At the r2SCAN and r2SCAN+rVV10 level, AgGaSeTe (space group Cc, #9) (remark: signs depend on the cell's orientation) shows an electrons' part of the Pockels coefficient (r42) of -5.16 pm/V, an electrons' part of the Pockels coefficient (r51) of 4.91 pm/V, an electrons' part of the Pockels coefficient (r23) of -5.20 pm/V, an electrons' part of the Pockels coefficient (r13) of 4.95 pm/V, an electrons' part of the Pockels coefficient (r53) of 1.59 pm/V and an electrons' part of the Pockels coefficient (r31) of 1.53 pm/V.